{"formula": "CH3C(C)CH(ads) → CH3CC(ads) + CH(ads) on Mo(110)", "xc": "harmonic transition-state theory on RPBE//rev-vdW-DF2", "base-10 logarithm of the forward reaction rate constant in s⁻¹ at 200 °C": 7.1, "base-10 logarithm of the forward reaction rate constant in s⁻¹ at 300 °C": 8.1, "base-10 logarithm of the forward reaction rate constant in s⁻¹ at 400 °C": 8.7, "lg(k_rev/s⁻¹) at 300 °C, site-normalised, unit coverages": 0.4}
{"formula": "the reaction cyclo[C(C)CCHC(CC)CHCH]* → CCHC(CC)CHCHCC* on Ru(0001)", "xc": "harmonic transition-state theory on optB88-vdW//rev-vdW-DF2", "remark": "the same calculation in rev-vdW-DF2 missed its lab check on barriers", "base-10 logarithm of the forward reaction rate constant in s⁻¹ at 200 °C": 3.6, "base-10 logarithm of the forward reaction rate constant in s⁻¹ at 300 °C": 5.4, "base-10 logarithm of the forward reaction rate constant in s⁻¹ at 400 °C": 6.7, "log10 kr (s⁻¹) for the reverse reaction at 300 °C": 4.0}
{"formula": "the reaction IrO(chd)* → IrO* + chd* on Ir(211)", "case": "chd: 1,3-cyclohexadiene", "xc": "harmonic transition-state theory on optB88-vdW//rev-vdW-DF2", "remark": "the same calculation in rev-vdW-DF2 missed its lab check on barriers; DFT didn't follow the whole path", "base-10 logarithm of the forward reaction rate constant in s⁻¹ at 200 °C": 11.8, "base-10 logarithm of the forward reaction rate constant in s⁻¹ at 300 °C": 12.0, "base-10 logarithm of the forward reaction rate constant in s⁻¹ at 400 °C": 12.1, "lg(k_rev/s⁻¹) at 300 °C, site-normalised, unit coverages": 1.9}
{"formula": "reaction Rh(chd)* → Rh* + chd* on Rh(211)", "case": "chd: 1,3-cyclohexadiene", "xc": "harmonic transition-state theory on r2SCAN+rVV10//rev-vdW-DF2", "remark": "the same calculation in rev-vdW-DF2 missed its lab check on barriers; the slab's lower magnetic state isn't used", "base-10 logarithm of the forward reaction rate constant in s⁻¹ at 200 °C": 5.2, "base-10 logarithm of the forward reaction rate constant in s⁻¹ at 300 °C": 6.4, "base-10 logarithm of the forward reaction rate constant in s⁻¹ at 400 °C": 7.3, "lg(k_rev/s⁻¹) at 300 °C, site-normalised, unit coverages": 6.2}
{"formula": "the reaction Mo(NH)(OH)* → MoO(NH)* + H* on Mo/N-terminated β-Mo2N(001)", "xc": "harmonic transition-state theory on RPBE//rev-vdW-DF2", "base-10 logarithm of the forward reaction rate constant in s⁻¹ at 200 °C": 4.4, "base-10 logarithm of the forward reaction rate constant in s⁻¹ at 300 °C": 5.8, "base-10 logarithm of the forward reaction rate constant in s⁻¹ at 400 °C": 6.8, "lg(k_rev/s⁻¹) at 300 °C, site-normalised, unit coverages": -0.4}
{"formula": "CH2C(CH)O(ads) → CH2CO(ads) + CH(ads) on Ni(111)", "xc": "harmonic transition-state theory on RPBE//rev-vdW-DF2", "base-10 logarithm of the forward reaction rate constant in s⁻¹ at 200 °C": 8.5, "base-10 logarithm of the forward reaction rate constant in s⁻¹ at 300 °C": 9.4, "base-10 logarithm of the forward reaction rate constant in s⁻¹ at 400 °C": 10.0, "lg(k_rev/s⁻¹) at 300 °C, site-normalised, unit coverages": 6.0}
{"formula": "H2O* dissociation into OH* and H* on the Si-terminated C49-TiSi2(021) surface (a < c < b)", "xc": "harmonic transition-state theory on r2SCAN+rVV10//rev-vdW-DF2", "remark": "the same calculation in rev-vdW-DF2 missed its lab check on barriers; the surface itself rearranges", "base-10 logarithm of the forward reaction rate constant in s⁻¹ at 200 °C": 11.7, "base-10 logarithm of the forward reaction rate constant in s⁻¹ at 300 °C": 11.7, "base-10 logarithm of the forward reaction rate constant in s⁻¹ at 400 °C": 11.7, "lg(k_rev/s⁻¹) at 300 °C, site-normalised, unit coverages": -1.5, "log10 of the reactive sticking coefficient at 300 °C": -0.3}